formula, symmetry, system, theory, remark, highest phonon wavenumber at q = 0 (without LO–TO splitting) [1/cm]
KRb3Cl4F4, Amm2, +3.6% shear strain between [001] and [100], DFT (PBEsol), without LO-TO splitting, 427
Cd4 S1 Te3, Cm, -, Stillinger-Weber (force field), without LO-TO splitting, 342
Pt1 Se8 Ti3, P-3m1, -, rVV10, without LO-TO splitting, 283
Bi1 Cd1 F8 Sb1, Cm, in the MgBiSbF8 lattice, HSE06+D3(BJ), without LO-TO splitting, 572
In1 Mg1 Sc2, P4/mmm, -, SG4, without LO-TO splitting, 268
Al2 Ga2 N3 P1, P3m1, in the In2Al2N3P lattice, DFT (r2SCAN), without LO-TO splitting, 619
SiSSe, Cmmm, at 2 GPa, r²SCAN+D3(BJ), without LO-TO splitting, 606
Ba3Cu2O5, Immm, -, DFT (r2SCAN), without LO-TO splitting, 483
In1 Pd1, Pm-3m, [110] axis strained uniaxially by +0.8%, hybrid DFT (HSE06), without LO-TO splitting, 141
C4 Si1 Ti1 V2, P3m1, [0001] axis strained uniaxially by +2.25%, DFT (PBEsol), without LO-TO splitting, 728
Bi1 La1 Ni1, F-43m, "[001], [110] shear strain component = +3.6%", PET-OMat-S (machine-learned potential), without LO-TO splitting, 133
CdGdPtGe2, I-4m2, -, DFT (PBEsol), without LO-TO splitting, 280
Co1 F6 Rb1, R-3m, -, DFT (PBEsol), without LO-TO splitting, 658
Co2 Nb1 Ta3, Fmm2, -, PET-OMat-S (machine-learned potential), without LO-TO splitting, 300
C2H3AgClN, P21/m, external pressure of 4.5 GPa, rVV10, without LO-TO splitting, 3046
PtPdNi4, F-43m, on the lattice of MnPdNi4, DFT (r2SCAN), without LO-TO splitting, 382
Co1 Ni1 Se2, R-3m, -, DFT (r2SCAN), without LO-TO splitting, 330
FeIr2Al3, P4/mmm, -, hybrid DFT (HSE06), without LO-TO splitting, 445
TiFe5, F-43m, at 5 GPa, DFT (r2SCAN), doubtful; without LO-TO splitting, 465
Au1 I2 K3, I4/mmm, -, rev-vdW-DF2, without LO-TO splitting, 122
Cu1 Rh1 Ru1 Ta1, F-43m, -, PET-OMat-S (machine-learned potential), without LO-TO splitting, 192
Nb1 Se4 Ti1, P2/m, -, HSE06+D3(BJ), without LO-TO splitting, 342
C1 Si4 Sn1, Imm2, -, DFT (PBEsol), without LO-TO splitting, 546
Mo2 Pt1 Ti3, P4/mmm, -, hybrid DFT (HSE06), without LO-TO splitting, 300